hybrid DFT (HSE06) run on Y3CuSnSeS6 (space group P63), far pair finished: shortest distance between the two Se atoms = 6.487 Å